DFT results

r2SCAN+rVV10//rev-vdW-DF2 run on Al(CH3)3* → Al(CH3)2* + CH3* on Al-terminated θ-CuAl2(001) with 5.5 preadsorbed Cl atoms per nm², 1.46 nm² surface supercell (remark: the same calculation in rev-vdW-DF2 missed its lab check on clean surfaces' barriers; the surface itself rearranges; the layer rearranges into a higher form than its reference, and a lower one may exist; it binds differently on the clean surface) finished: energy of the transition state less that on the clean surface, both relative to the gas = 0.87 eV
BEEF-vdW on rev-vdW-DF2 geometries run on bare α-Al2O3(0001) slab, ordered monolayer of the carboxylic acid C19H38O2 (R-COOH → RCOO* + H*, R = octadecyl, H* on a surface anion), grafting density 3.41 molecules/nm², 2 per simulation cell (remark: this kind of calculation missed its lab check; such changes were mostly too negative) finished: change in work function on coating (the step in the vacuum level, with no band bending) = -0.68 eV
CCSD(T)//ωB97X-D3(BJ) run on dissociative electron attachment to gas-phase SiHBrI2 yielding I⁻ and SiHBrI (remark: not checked against measurements) finished: thermochemical threshold energy at 0 K = 0.02 eV
PBEsol (partly with r2SCAN force constants) + T-matrix and Boltzmann transport run on wurtzite gallium mononitride (No. 186), point defect Mo_Ga, q = +3, defect density 1×10²⁰ cm⁻³, without phonon-carrier scattering, orientational average (remark: the same calculation in r2SCAN missed its lab check on dopants that give free carriers; the defect's scattering is probably a little low; from a small supercell, whose images affect the defect strongly) finished: lattice thermal conductivity at 300 K (with only the defect's force-constant change) = 119 W/(m K)
HSE run on Si on Ga's site in free-standing monolayer GaS (remark: such values missed their lab check) finished: transition level above valence band (+1/0) = 2.47 eV, transition level below conduction band (+1/0) = 0.77 eV, transition level relative to the vacuum level (+1/0) = -4.31 eV, transition level above valence band (0/-1) = 2.61 eV, transition level below conduction band (0/-1) = 0.62 eV, transition level relative to the vacuum level (0/-1) = -4.16 eV
LAK on r2SCAN geometries run on amorphous In-Ga-Zn oxide (In:Ga:Zn = 10:1:1), Ga atom (neighbours O at 1.78, 1.80 and 1.86 Å; nearest metal Zn at 3.01 Å; 1.8 Å from the defect) at an O vacancy (charge +1; the missing O was bonded to 2 Ga and 1 Zn; nearest metals Ga at 1.8 Å, Ga at 1.9 Å, Zn at 2.1 Å, Ga at 3.2 Å and In at 3.5 Å) (remark: not checked against measurements; a learned potential made the glass; it may ionize in a larger cell; the isotropic part lacks core polarization; this form is never the stable one in HSE06) finished: isotropic ⁶⁹Ga hyperfine coupling = 601 MHz, principal ⁶⁹Ga hyperfine value (smallest in size) = 560 MHz, principal ⁶⁹Ga hyperfine value (middle in size) = 562 MHz, principal ⁶⁹Ga hyperfine value (largest in size) = 681 MHz
a mean-field microkinetic model on rev-vdW-DF2 (worse than guessing on published processes) run on thermal ALD of NiAl on Al/Ni-terminated NiAl(110) from Ni(acac)2, then Al(CH3CH(CH2)CH3)3, doses: 10 Pa for 2 s then 100 Pa for 10 s, with 5 s purges, acac: acetylacetonate (remark: this model missed its lab check; the model has no sink for the precursor's carbon, so any that stays limits growth; no growth of NiAl, with solid Al2O3 favoured; that may be false, as this functional puts deposition too far uphill) finished: net Al growth per cycle (200 °C) = 0.00 atoms/nm², net Ni growth per cycle (200 °C) = 0.00 atoms/nm², net Al growth per cycle (400 °C) = 0.00 atoms/nm², net Ni growth per cycle (400 °C) = 0.00 atoms/nm²
r²SCAN run on interstitial oxygen in an m-HfO2(010) stack contacted on both sides by Mo(110) electrodes, in the electrode, 3.4 Å from interface 1, 9.4×10¹³ cm⁻² (remark: one site in one model; only its sign was checked against measurements) finished: shift of the electron barrier (positive if the effective work function rises) = 0.01 eV
transition-state theory on rev-vdW-DF2//r2SCAN+rVV10 run on SiO2(101) surface (α-cristobalite) bearing 4.9 OH/nm² as single silanols, reaction O-SiH2I* + H2O + H2O → O-SiH2(OH)* + HI + H2O (co-reactant's ligand exchange; following O-H* + SiH2I2 → O-SiH2I* + HI; the grafted Si is bonded to one O of the surface), surface cell area 1.63 nm² (remark: r2SCAN+rVV10 missed its lab check on barriers; a higher saddle may lie on the way; the products lie above the transition state) finished: log10 of the rate constant of crossing the barrier in s⁻¹ (from an intermediate, 100 °C) = 6.8, log10 of the rate constant of crossing the barrier in s⁻¹ (from an intermediate, 200 °C) = 8.3, log10 of the rate constant of crossing the barrier in s⁻¹ (from an intermediate, 300 °C) = 9.3, log10 of the rate constant of crossing the barrier in s⁻¹ (from an intermediate, 400 °C) = 10.1
r²SCAN run on underdense amorphous InGaZnO4 of density 5.53 g/cm³, O atom (neighbours Ga at 1.82 Å (which has 4 O), In at 2.16 Å (6 O), In at 2.28 Å (4 O); 2.71 Å from the defect) at interstitial H (charge -1; as H on metal; nearest metals In at 1.7 Å, Ga at 2.9 Å, In at 2.9 Å, Ga at 3.4 Å and Ga at 3.5 Å) (remark: not checked against measurements; a learned potential made the glass; usually not the lowest form at this charge; includes a lasting rearrangement of the glass; without the cell's charged background, about 0.2 eV higher per unit of positive charge; with the core hole its sign may differ) finished: initial-state O 1s binding-energy shift (relative to its element's mean in the defect-free film) = -0.41 eV, initial-state O 1s binding-energy shift (relative to the same atom without the defect) = -0.65 eV
ωB97M-V//ωB97X-D3(BJ) run on the gas-phase dissociation MoMe2⁻ → MoMe + CH3⁻ (remark: not checked against measurements; a ground state's spin is unsure) finished: dissociation energy at 0 K = 2.83 eV
transition-state theory on rev-vdW-DF2//r2SCAN+rVV10 run on model native oxide of W: a-WO3, 4.1 OH nm⁻², reaction [C4H10O3P]* + Ru(tmm)(CO)3 → [C4H10O3P]Ru(tmm)(CO)2* + CO (Ru(tmm)(CO)3 = tricarbonyl(trimethylenemethane)ruthenium) at a full inhibitor layer of butylphosphonic acid (bound by BuPO3H2 + OH* → PC4H10O3* + H2O; 1.4 per nm²), less one molecule per cell,, at a gas pressure of 10 Pa, in a 1.46 nm² simulation cell (remark: not checked against measurements; an unconfirmed saddle; one patch of a glass that a learned potential made; with estimated vibrations) finished: log10 of the net rate per site in s⁻¹, ignoring competing reactions (150 °C) = -19.6, log10 of the net rate per site in s⁻¹, ignoring competing reactions (250 °C) = -16.0, log10 of the net rate per site in s⁻¹, ignoring competing reactions (350 °C) = -13.5
r²SCAN run on Σ5 (110)/(7-10)[001] asymmetric tilt grain boundary in bcc W (remark: this method missed its lab check) finished: grain boundary energy = 2.904 J/m², excess volume per area = 0.32 Å
rev-vdW-DF2 run on subsurface interstitial O under the Si-terminated TaSi2(10-12) surface, 1.0 O atoms/nm², most stable site up to 2.15 Å deep finished: height of O above the clean surface's top atoms = -2.17 Å, distance from O to the nearest Si = 1.71 Å, distance from O to the nearest Ta = 2.12 Å, Bader charge of O = -1.41 e
r2SCAN+rVV10//rev-vdW-DF2 run on cyclo[CH(SiH2)CHCHCHCH] adsorbed on Sc/Si-terminated ScSi(010) (axes c < a < b) (remark: the same calculation in rev-vdW-DF2 missed its lab check; the program warned about an electronic state) finished: formation energy (against SiH4(g), CH4(g) and H2(g)) = 4.78 eV
LC-ωPBE-D3(BJ)/SMD//B3LYP-D4 run on aqueous cleavage of the Ga-O bond of Ga(OH)2(H2O)-OIn(OH)2(H2O) (a cluster model of an oxide of In, Ga, Zn or Sn, such as IGZO or ITO) by HF2⁻, 3 additional explicit water molecules, 1 M etchant, pathway in which the metal first binds the incoming group (remark: this method missed its lab check; rough, as its top isn't a saddle; the metal has fewer neighbors than in many solids, so may react far more easily than its film; the metal may hold too few waters; ωB97M-V's barriers on metals are below measured ones; forms with a further bridge, which can be much lower, were left out) finished: Gibbs energy barrier at 25 °C (largest rise from the reactants or any minimum reached first) = 15.7 kJ/mol, log10 of the Eyring rate per bond in s⁻¹ (25 °C, 1 mol/L of etchant) = 10.0